Calculated properties

crystal & space group & system & functional & remark & result \\
\hline
BaSi7N10 & No. 7 & N vacancy defect (v_N), 2a position with (x, y, z) = (0.22, 0.16, 0.34) & r2SCAN with HSE06 band edges & further charges may be stable & unpaired electrons (charge +3) 0.00; unpaired electrons (charge +2) 1; unpaired electrons (charge +1) 0.00; unpaired electrons (charge 0) 1; unpaired electrons (charge -1) 0.00; unpaired electrons (charge -2) 1 \\
mercury zinc telluride HgZnTe2 & No. 115 & La-for-Hg substitution (La_Hg) & DD-RSH-CAM & - & transition level above valence band (+1/0) 1.26 eV; transition level below conduction band (+1/0) 0.00 eV \\